Calculated properties

compound & space group & case & functional & remark & result & experiment \\
\hline
boron nitride & P$\bar{6}$m2, #187 & ultrathin sheet, 3-layer stack & LDA & - & E$_{vac}$ − E$_{VBM}$ 6.0 eV & - \\
Al4HfZrC5 & R3m & N substituting for C (site 4 of 5), 1 in 15 & r2SCAN & - & DOS within ~0.4 eV of E$_{F}$ 0.084 states/eV per atom & - \\
CoAg$_{2}$Sn$_{2}$(11$\bar{2}$0) slab & P$\bar{6}$m2, #187 & 6.6-Å-thick slab & PBE & doubtful: it includes the strain energy of another functional's geometry & surface energy per unit area 0.8 J/m^2 & - \\
Si$_{2}$CGe(11$\bar{2}$0) slab & R3m, #160 & 5.2-Å-thick slab & revPBE & - & work function 4.6 eV & - \\
ordered Zn$_{0.25}$Cd$_{0.75}$Te & P$\bar{4}$3m, #215 & - & PBEsol & - & volume 32 Å³/atom & - \\
CuBiOTe & P4/nmm, #129 & N on the O site, doped with 12.5% nitrogen & PBEsol & - & DOS within ~0.4 eV of E$_{F}$ 0.167 states/eV per atom & - \\
B20 RhGe & P213 & (001) surface, 7.3 Å film & PBE & doubtful: it includes the strain energy of another functional's geometry & surface energy per unit area 1.1 J/m^2 & - \\
LiRhAl2 & Fm-3m & neutral Al-on-Rh antisite, 32-atom cell, from the pure elements & PBEsol & - & formation energy E$_{f}$ 2.1 eV & - \\
ordered Mg$_{0.5}$Zn$_{0.5}$SnO$_{3}$ & R3, #146 & - & PBEsol & - & single-crystal elastic constant C33 219.8 GPa; single-crystal elastic constant C44 50.59 GPa; highest phonon frequency at q = 0 for the cell used in the calculation 610.3 1/cm; ν$_{H}$ 0.320; aggregate compressional wave velocity V$_{P}$ 6.273 km s⁻¹; transverse elastic wave velocity in the polycrystal 3.230 km s⁻¹ & - \\
YMn6Sn4Ge2 & P6/mmm & - & PBE & - & volume 17 Å³/atom & - \\
MnCoAs & Pmm2 & (100) surface, 5.3 Å film & LDA & - & DOS within ~0.2 eV of E$_{F}$ 0.951 states/eV per atom; spin polarisation in the vicinity of the Fermi level -38.30 %; highest spin magnetic moment among all atomic sites 3.663 Bohr magnetons & - \\
ordered In$_{1.5}$Al$_{0.5}$BSb$_{3}$ & P2, #3 & Ge on the Sb site (next to 1 B), site fraction 1/12 & r2SCAN & - & a 5.912 Å; cell length b 6.224 Å; c 9.368 Å; mean distance between the dopant and the closest atom 2.152 Å; volume change per atom -2.099 % & - \\
Heusler MnCo$_{2}$Si(110) slab & Fm$\bar{3}$m, #225 & 5.9-Å-thick slab & PBEsol & - & surface energy per unit area 2.5 J/m^2 & - \\
Ce2YO3 & P-3m1 & Hf substituting for Y, 1 in 4 & r2SCAN & - & substitutional energy 1.5 eV & - \\
CoNiAl$_{2}$(110) slab & P4/mmm, #123 & 4.0-Å-thick slab & MEAM (force field) & - & surface energy per unit area 1.3 J/m^2 & - \\
Rb$_{3}$AuGe$_{4}$ & Pmmn, #59 & - & LDA & - & E$_{form}$ -0.3 eV per atom & - \\
rock-salt lead selenide(110) slab & Fm$\bar{3}$m, #225 & 17.5-Å-thick slab & HSE06@PBE & - & computed lowest direct band-gap energy E$_{dir}$ 1.115 eV & bulk PbSe (rocksalt, Fm-3m): smallest direct gap = 0.29 eV (300 K) \\
BaSrRuO$_{4}$ & I4mm, #107 & - & MACE-MPA-0 (machine-learned potential) & without LO-TO splitting & highest optical phonon frequency at Γ 526 1/cm & - \\
In & - & (110) film, about 15 Å thick & r2SCAN & - & work function 4.0 eV & - \\
AuLaO2 & P63/mmc & Pb substituting for La, 1 in 8 & PBEsol & doubtful: the moment doesn't fit the electron count, so bands are partly filled on this k-mesh & computed largest spacing between adjacent energy levels near the Fermi level 1.941 eV; computed ε(lowest unoccupied) − ε(highest occupied) 0.000 eV & - \\
tetragonal InTe & I4/mcm & (100) surface, 8.6 Å film & PBE & - & surface energy per unit area 0.1 J/m^2 & - \\
ordered Sn$_{0.5}$Ge$_{0.5}$(11$\bar{2}$0) slab & P3m1, #156 & H-passivated thin film, t = 4.3 Å & LDA & - & E$_{vac}$ − E$_{VBM}$ 5.1 eV & - \\
TeSe$_{8}$ & P1, #1 & - & PBE & doubtful: the cell and its end members may not have kept one structure & mixing energy relative to Te and Se in the P3121 structure 0.756 meV atom⁻¹ & - \\
ordered In$_{0.75}$Ga$_{0.25}$Te(100) slab & I$\bar{4}$2m, #121 & 12.3-Å-thick slab & LDA & - & work function 4.8 eV & - \\